Calculated properties

According to r2SCAN with spin–orbit coupling, triclinic In2SiS3 (space group P-1, No. 2) has a ratio of electrical conductivity to relaxation time at 900 K without doping of 0.0010 ×10¹⁸ per Ω m s.